With PET-OMat-S (machine-learned potential), we obtain for Ni₃Rh [Pm3̄m, no. 221] (remark: without LO-TO splitting) an ω_max(Γ) of 254 1/cm.
Calculations on Nb11Mo [Cmmm] with PET-OMAD-S (machine-learned potential) (remark: without LO-TO splitting) yield an ω_max(Γ) of 226 1/cm.
With DFT-PBEsol, we obtain for V₄C₂PS [P6̄m2, no. 187] (remark: without LO-TO splitting) an ω_max(Γ) of 674 1/cm.
Calculations on Co₄Ir [I4/mmm, no. 139] with PET-OMat-S (machine-learned potential) (remark: without LO-TO splitting) yield an ω_max(Γ) of 245 1/cm.
With DFT-PBEsol, we obtain for Al₃Au₂RhZrHf₂ [Amm2, no. 38] (remark: without LO-TO splitting) an ω_max(Γ) of 361 1/cm.
Calculations on Sc₂SbSe [Pnma, no. 62] with PET-OMat-S (machine-learned potential) (remark: without LO-TO splitting) yield an ω_max(Γ) of 275 1/cm.
Calculations on NiVGe [P2₁/m, no. 11] with DFT-PBEsol (remark: without LO-TO splitting) yield an ω_max(Γ) of 323 1/cm.
With DFT (LDA), we obtain for ZnBa₂ [I4/mcm, no. 140] (remark: without LO-TO splitting) an ω_max(Γ) of 119 1/cm.
With DFT-PBEsol, we obtain for PtNiO₃ [R3̄, no. 148] (remark: not the ground state; without LO-TO splitting) an ω_max(Γ) of 601 1/cm.
With DFT-PBEsol, we obtain for Ti₂PbO₅ [Pmmn, no. 59] (remark: without LO-TO splitting) an ω_max(Γ) of 858 1/cm.
Calculations on Ni8Cu [I4/mmm] with DFT-PBEsol (remark: without LO-TO splitting) yield an ω_max(Γ) of 276 1/cm.
With DFT-PBEsol, we obtain for CdBeSe₂ [Pmc2₁, no. 26] (remark: without LO-TO splitting) an ω_max(Γ) of 519 1/cm.
With PET-OMat-S (machine-learned potential), we obtain for AlMnB [C2/m, no. 12] (remark: without LO-TO splitting) an ω_max(Γ) of 930 1/cm.
With PET-OMat-S (machine-learned potential), we obtain for MoZr₂Si₆ [C222, no. 21] (remark: without LO-TO splitting) an ω_max(Γ) of 383 1/cm.
With PET-OMAD-S (machine-learned potential), we obtain for MgIn8 [I4/mmm] (remark: doubtful: it relaxed to a cell whose proportions differ from the given one's by over 8%; without LO-TO splitting) an ω_max(Γ) of 148 1/cm.
With PET-OMat-S (machine-learned potential), we obtain for Ni₂CoFe₂Mn [P4mm, no. 99] (remark: without LO-TO splitting) an ω_max(Γ) of 278 1/cm.
With SevenNet-0 (machine-learned potential), we obtain for InLaMgSr [P4mm, no. 99] (remark: without LO-TO splitting) an ω_max(Γ) of 146 1/cm.
With DFT-PBEsol, we obtain for AlLiRb₂F₆ [P3̄m1, no. 164] (remark: without LO-TO splitting) an ω_max(Γ) of 686 1/cm.
With DFT-PBEsol, we obtain for SnAu₂Sb [R3̄m, no. 166] (remark: without LO-TO splitting) an ω_max(Γ) of 121 1/cm.
With PET-OMat-S (machine-learned potential), we obtain for ZnAg₃Y₄ [P4/mmm, no. 123] (remark: without LO-TO splitting) an ω_max(Γ) of 142 1/cm.
With PET-MAD-S 1.6 (machine-learned potential), we obtain for Cu₂SnS₃ (dicopper tin trisulfide) [Cmc2₁, no. 36] (remark: without LO-TO splitting) an ω_max(Γ) of 355 1/cm.
Calculations on NiPd₂Pt₂Fe₅ [P4mm, no. 99] with SevenNet-0 (machine-learned potential) (remark: without LO-TO splitting) yield an ω_max(Γ) of 276 1/cm.
Calculations on Ta3Ru2Al [P4/mmm] with SevenNet-l3i5 (machine-learned potential) (remark: without LO-TO splitting) yield an ω_max(Γ) of 278 1/cm.
With PET-OMAD-S (machine-learned potential), we obtain for Al₂In₃P₄Sb [R3m, no. 160] (remark: without LO-TO splitting) an ω_max(Γ) of 419 1/cm.
With DFT-PBEsol, we obtain for Li4ZnN2 [R-3m] (remark: without LO-TO splitting) an ω_max(Γ) of 708 1/cm.
With PET-OMat-S (machine-learned potential), we obtain for Au4Sn2Bi3 [C2/m] (remark: doubtful: it relaxed to a cell whose proportions differ from the given one's by over 8%; without LO-TO splitting) an ω_max(Γ) of 133 1/cm.
Calculations on Pb₆S₅Te [P2/m, no. 10] with MACE-MPA-0 (machine-learned potential) (remark: without LO-TO splitting) yield an ω_max(Γ) of 255 1/cm.
Calculations on Ni₄CoFe₂ [I4/mmm, no. 139] with MACE-MPA-0 (machine-learned potential) (remark: without LO-TO splitting) yield an ω_max(Γ) of 260 1/cm.
With DFT-PBEsol, we obtain for CsNaHgF6 [P312] (remark: without LO-TO splitting) an ω_max(Γ) of 441 1/cm.
With PET-OMAD-S (machine-learned potential), we obtain for SnIn₄Te₅ [I4/mmm, no. 139] (remark: without LO-TO splitting) an ω_max(Γ) of 117 1/cm.
Calculations on CuAgS₆ [C2/m, no. 12] with rVV10 (remark: without LO-TO splitting) yield an ω_max(Γ) of 467 1/cm.
With MACE-MPA-0+D3(BJ) (machine-learned potential), we obtain for ZnHg₂O₃ [Cmc2₁, no. 36] (remark: without LO-TO splitting) an ω_max(Γ) of 501 1/cm.